Computed values

When Zn3SeS2 [Imm2] is calculated with DFT (r2SCAN), the shear elastic modulus is 34 GPa and the elastic modulus is 88 GPa. When In3Se4 [P-43m] is calculated with r2SCAN+rVV10, the shear elastic modulus is 3 GPa and the elastic modulus is 9 GPa. When MnCoGe [Pnma, no. 62] is calculated with DFT (r2SCAN), the shear elastic modulus is 64 GPa and the elastic modulus is 169 GPa. We ran r2SCAN+rVV10 on arsenopyrite-type RuSbTe and found that its shear elastic modulus is 80 GPa and its elastic modulus is 196 GPa.